DFT results

gas-phase reaction ZnMeCl → ZnMe + Cl by PBE0-D3(BJ) -> reactant Zn-Cl distance to the leaving group 2.090 angstrom, Σ(Wiberg-Mayer bond orders) to the leaving ligand 0.42, relaxed bond stiffness (inverse compliance) of the bond being cleaved 245 N/m, sum of Bader atomic charges over the leaving ligand in the reactant -0.61 e, non-ZPE-corrected dissociation energy to fragments in their unrelaxed geometries 462 kJ mol⁻¹
gas-phase reaction ZnCl(OtBu) → Zn(OtBu) + Cl by PBE0-D3(BJ) -> reactant Zn-Cl distance to the leaving group 2.068 angstrom, Σ(Wiberg-Mayer bond orders) to the leaving ligand 0.52, relaxed bond stiffness (inverse compliance) of the bond being cleaved 266 N/m, sum of Bader atomic charges over the leaving ligand in the reactant -0.57 e, non-ZPE-corrected dissociation energy to fragments in their unrelaxed geometries 443 kJ mol⁻¹